Calculated properties

CdHgZn2Te4 [I-4] was studied in Stillinger-Weber (force field), where its bulk modulus equals 48 GPa.
Within PET-OMat-S (machine-learned potential), IrPt2Pd [P4/mmm] is found to have a bulk modulus of 230 GPa.
orthorhombic CsClF2 [Pnnm] was studied in PBEsol, where its bulk modulus equals 12 GPa.
Within r²SCAN, SrLa2HfO6 [R3] is found to have a bulk modulus of 112 GPa.
Within PBEsol, tetragonal Sc3Co2Ga [P4/mmm] is found to have a bulk modulus of 107 GPa.
Within MACE-MPA-0 (machine-learned potential), tetragonal NaCd2GaO4 [I-42m] is found to have a bulk modulus of 78 GPa.
Within MACE-MPA-0 (machine-learned potential), SrAgGe3 [I4mm] is found to have a bulk modulus of 55 GPa.
rhombohedral Sr3In4O9 [R32] was studied in SevenNet-l3i5 (machine-learned potential), where its bulk modulus equals 112 GPa.
Within PBEsol, BaMgAu [P-6m2] is found to have a bulk modulus of 34 GPa.
hexagonal KIrTe2 [P6_3/mmc] was studied in PBEsol, where its bulk modulus equals 47 GPa.
tetragonal NaAgIn2S4 [I-4] was studied in MACE-MPA-0+D3(BJ) (machine-learned potential), where its bulk modulus equals 45 GPa.
B3 MgTe was studied in AFQMC, where its bulk modulus equals 39 GPa.